With r2SCAN+SOC, we obtain for SrAg<sub>2</sub>Te<sub>2</sub> (C2/c, No. 15) a computed bandgap of 1.44 eV.
Calculations on Ba<sub>6</sub>Bi<sub>3</sub>N<sub>2</sub> (I4/mmm, No. 139) (under uniaxial strain of +2% in the [110] direction) with HISS (remark: doubtful: it relaxed to a cell whose proportions differ from the given one's by over 8%) yield a DOS near E<sub>F</sub> (about ±0.4 eV) of 0.453 states/eV per atom, an energy relative to the unstrained structure of 1.956 meV/atom and a tension-positive uniaxial stress of 0.890 GPa.
Calculations on CsLaSn2O6 (P4/mmm) with r2SCAN yield a CBM effective mass of 0.21 m₀.
With LDA, we obtain for CuRhSnSe<sub>4</sub> (Imma, No. 74) a computed bandgap of 0.21 eV.